r²SCAN gives D024 HfPt3 [P63/mmc, #194] a shear modulus of 114 GPa and a Young's modulus of 296 GPa.
DFT-LDA gives ZrTiVMn3 [P63mc, #186] a shear modulus of 36 GPa and a Young's modulus of 102 GPa.
r²SCAN gives V3Mn [R-3m, #166] a shear modulus of 91 GPa and a Young's modulus of 211 GPa.
r²SCAN gives Nb2Cr3C4 [R-3m, #166] a shear modulus of 110 GPa and a Young's modulus of 277 GPa.